Simulation summary

Within HSE06, tetragonal Pt8Al (space group I4/mmm, #139) (remark: doubtful: it includes the strain energy of another functional's geometry) is found to have a ΔEf of -0.4 eV atom⁻¹. A neutral chromium self-interstitial (Cr_i) in triclinic Cr2Ta2C3 (space group P-1, #2) (35-atom cell, μi = μi(pure element)) was studied in HSE06 (remark: doubtful: it includes the strain energy of another functional's geometry), where its ΔEf equals 4.9 eV.